DFT results

With DFT-r2SCAN, we obtain for CuAlSeS (I212121, no. 24) a polaron-renormalised hole mass of 1.3 m_0.